DFT results

* AuCu in I41/amd: MS1 electronic density of states near the Fermi level (within about 0.2 eV) 0.288 states/eV per atom, avg. Fermi velocity v_F 11.12 10⁵ m/s
* Hf₂V₃Co in R3̄m: WC electronic density of states near the Fermi level (within about 0.2 eV) 0.820 states/eV per atom
* ZrCuIn in P6₃/mmc, using the ZrAuIn cell parameters: r2SCAN electronic density of states near the Fermi level (within about 0.2 eV) 0.331 states/eV per atom, Drude plasma energy ħω_p averaged over directions 3.010 eV, ab-plane unscreened plasma frequency 3.134 eV, ħω_p,c 2.745 eV, ρ_0λ averaged over transport directions 27.86 10⁻¹⁶ Ω m², basal-plane ρλ 25.66 10⁻¹⁶ Ω m²
* delafossite PtCoO₂: SCAN (remark: doubtful: the average over energy may be far from the value at the Fermi level itself, and can even change the other way) electronic density of states near the Fermi level (within about 0.2 eV) 0.128 states/eV per atom